Calculated properties

When dissociative electron ionization of gaseous Mg(O₂CH) to rearranged O₂CH⁺ + Mg + 2e⁻ is calculated with r2SCAN-D4//ωB97X-D3(BJ) (remark: not checked against measurements), the thermochemical threshold energy at 0 K is 11.50 eV.

When the gas-phase dissociative electron attachment e⁻ + SeH(OMe) → SeH⁻ + OCH3 is calculated with CCSD(T)//ωB97X-D3(BJ) (remark: not checked against measurements), the thermochemical threshold energy at 0 K is 0.06 eV.

When the gas-phase dissociative ionization e⁻ + BF3(NHMe2) → BF2(NHMe2)⁺ + F + 2 e⁻ is calculated with CCSD(T)//ωB97X-D3(BJ) (remark: not checked against measurements), the thermochemical threshold energy at 0 K is 12.33 eV.

When the gas-phase dissociative ionization e⁻ + Ru(C4H6)(CO)2 → Ru(CO)2 + 1,3-C4H6⁺ + 2 e⁻ (ligand: butadiene) is calculated with B2GP-PLYP-D3(BJ)//ωB97X-D3(BJ) (remark: not checked against measurements), the thermochemical threshold energy at 0 K is 11.60 eV.

We ran ωB97M-V//ωB97X-D3(BJ) on the gas-phase dissociative ionization e⁻ + BH(AsH3) → B(AsH3)⁺ + H + 2 e⁻ (remark: not checked against measurements; a ground state's spin is unsure; a species has a lower, rearranged form; the neutral has a lower form) and found that its thermochemical threshold energy at 0 K is 10.15 eV.

When the gas-phase dissociative electron attachment e⁻ + SnCp2 → SnCp + Cp⁻ is calculated with B2GP-PLYP-D3(BJ)//ωB97X-D3(BJ) (remark: not checked against measurements), the thermochemical threshold energy at 0 K is 1.05 eV.

When the gas-phase dissociative ionization e⁻ + Si2H5(NiPr2) → SiH3SiH2N(CH(CH3)2)CHCH3⁺ + CH3 + 2 e⁻ (parent molecule: (diisopropylamino)disilane) is calculated with r2SCAN-D4//ωB97X-D3(BJ) (remark: not checked against measurements), the thermochemical threshold energy at 0 K is 8.22 eV.

We ran PBE0-D3(BJ)//ωB97X-D3(BJ) on the gas-phase dissociative ionization e⁻ + HfH2F → HfH2⁺ + F + 2 e⁻ (remark: not checked against measurements; a structure keeps a stray imaginary mode) and found that its thermochemical threshold energy at 0 K is 14.02 eV.

We ran B2GP-PLYP-D3(BJ)//ωB97X-D3(BJ) on the gas-phase dissociative electron attachment e⁻ + Y(tBu)Cl2 → YCl2 + tBu⁻ (remark: not checked against measurements) and found that its thermochemical threshold energy at 0 K is 2.62 eV.

We ran CCSD(T)//ωB97X-D3(BJ) on dissociative electron attachment to gas-phase GeH(vinyl) yielding GeH⁻ and neutral C₂H₃ (remark: not checked against measurements) and found that its thermochemical threshold energy at 0 K is 2.00 eV.

When the gas-phase dissociative electron attachment e⁻ + Me2SO → CH3S(O)CH2 + H⁻ (parent molecule: dimethyl sulfoxide) is calculated with B2GP-PLYP-D3(BJ)//ωB97X-D3(BJ) (remark: not checked against measurements), the thermochemical threshold energy at 0 K is 3.74 eV.

We ran ωB97M-V//ωB97X-D3(BJ) on the gas-phase dissociative ionization e⁻ + Rh(CO)(CNMe) → Rh(CO)⁺ + CNMe + 2 e⁻ (CNMe: methyl isocyanide) (remark: not checked against measurements; unsure, as CCSD(T) disagrees) and found that its thermochemical threshold energy at 0 K is 9.34 eV.

When the gas-phase dissociative ionization e⁻ + SiMe2F(NHSiMe3) → SiMeF(NHSiMe3) + CH3⁺ + 2 e⁻ is calculated with PBE0-D3(BJ)//ωB97X-D3(BJ) (remark: not checked against measurements), the thermochemical threshold energy at 0 K is 13.92 eV.

When the gas-phase dissociative electron attachment e⁻ + TeMe(NCO) → TeMe + NCO⁻ is calculated with PBE0-D3(BJ)//ωB97X-D3(BJ) (remark: not checked against measurements), the thermochemical threshold energy at 0 K is -0.84 eV.

We ran r2SCAN-D4//ωB97X-D3(BJ) on the gas-phase dissociative ionization e⁻ + AlF3(PMe3) → AlF3⁺ + PMe3 + 2 e⁻ (remark: not checked against measurements) and found that its thermochemical threshold energy at 0 K is 15.36 eV.

When the gas-phase ion-pair formation e⁻ + MgMe(NH2) → MgMe⁺ + NH2⁻ + e⁻ is calculated with B2GP-PLYP-D3(BJ)//ωB97X-D3(BJ) (remark: not checked against measurements), the thermochemical threshold energy at 0 K is 9.51 eV.

We ran PBE0-D3(BJ)//ωB97X-D3(BJ) on the gas-phase dipolar dissociation e⁻ + BH(PH₃) → BH⁻ + PH₃⁺ + e⁻ (remark: not checked against measurements) and found that its thermochemical threshold energy at 0 K is 10.72 eV.

We ran r2SCAN-D4//ωB97X-D3(BJ) on the gas-phase reaction e + MnBr(CO) → CO⁺ + MnBr + 2e (remark: not checked against measurements) and found that its thermochemical threshold energy at 0 K is 14.79 eV.

We ran ωB97M-V//ωB97X-D3(BJ) on the gas-phase dissociative electron attachment e⁻ + SiMe2(OiPr) → SiMe(OiPr) + CH3⁻ (remark: not checked against measurements) and found that its thermochemical threshold energy at 0 K is 2.02 eV.

When the gas-phase ion-pair formation e⁻ + GeMeI3 → GeI3⁻ + CH3⁺ + e⁻ is calculated with ωB97M-V//ωB97X-D3(BJ) (remark: not checked against measurements), the thermochemical threshold energy at 0 K is 8.90 eV.

When the gas-phase dissociative ionization e⁻ + tmeda → CH2NMe2⁺ + CH2NMe2 + 2 e⁻ (parent molecule: tetramethylethylenediamine) is calculated with CCSD(T)//ωB97X-D3(BJ), the thermochemical threshold energy at 0 K is 8.53 eV.

When the gas-phase dissociative ionization e⁻ + AlMe2(SH) → AlMe(SH) + CH3⁺ + 2 e⁻ is calculated with ωB97M-V//ωB97X-D3(BJ) (remark: not checked against measurements), the thermochemical threshold energy at 0 K is 13.35 eV.

When the O⁻ + ReO₂H⁺ ion-pair channel of gas-phase ReO₃H under electron impact is calculated with CCSD(T)//ωB97X-D3(BJ) (remark: not checked against measurements; some of this molecule's thresholds have a large triples correction), the thermochemical threshold energy at 0 K is 14.62 eV.

We ran PBE0-D3(BJ)//ωB97X-D3(BJ) on the gas-phase ion-pair formation e⁻ + Sb(SiH3) → Sb⁻ + SiH3⁺ + e⁻ (remark: not checked against measurements) and found that its thermochemical threshold energy at 0 K is 9.40 eV.

We ran ωB97M-V//ωB97X-D3(BJ) on the gas-phase dissociative electron attachment e⁻ + NbOCl3 → NbOCl2 + Cl⁻ (remark: not checked against measurements) and found that its thermochemical threshold energy at 0 K is 0.81 eV.

We ran B2GP-PLYP-D3(BJ)//ωB97X-D3(BJ) on the Ti(GeH₃)Cl₂⁺ (rearranged) + Cl + 2e⁻ channel in the electron ionization of gas-phase Ti(GeH₃)Cl₃ (remark: not checked against measurements; a ground state's spin is unsure) and found that its thermochemical threshold energy at 0 K is 12.02 eV.

We ran PBE0-D3(BJ)//ωB97X-D3(BJ) on the gas-phase electron-impact dissociative ionization e + RuF(NH₂) → RuF⁺ + NH₂ + 2e (remark: not checked against measurements) and found that its thermochemical threshold energy at 0 K is 11.58 eV.

When the gas-phase dissociative electron attachment e⁻ + TeH(NMe2) → Te(NMe2)⁻ + H is calculated with B2GP-PLYP-D3(BJ)//ωB97X-D3(BJ) (remark: not checked against measurements), the thermochemical threshold energy at 0 K is 0.86 eV.

We ran ωB97M-V//ωB97X-D3(BJ) on the gas-phase reaction e + Ir(NH₂)₂ → NH₂⁺ + Ir(NH₂) + 2e (remark: not checked against measurements) and found that its thermochemical threshold energy at 0 K is 14.70 eV.

When the gas-phase dissociative ionization e⁻ + SiH2F → SiHF + H⁺ + 2 e⁻ is calculated with r2SCAN-D4//ωB97X-D3(BJ) (remark: not checked against measurements), the thermochemical threshold energy at 0 K is 16.34 eV.

When the gas-phase dissociative ionization e⁻ + ZrO(OH)2 → ZrO(OH) + OH⁺ + 2 e⁻ is calculated with r2SCAN-D4//ωB97X-D3(BJ) (remark: not checked against measurements), the thermochemical threshold energy at 0 K is 18.08 eV.

We ran ωB97M-V//ωB97X-D3(BJ) on the gas-phase DEA channel Zr(NH₂)₄ + e⁻ → Zr(NH₂)₃⁻ + NH₂ (remark: not checked against measurements) and found that its thermochemical threshold energy at 0 K is 4.19 eV.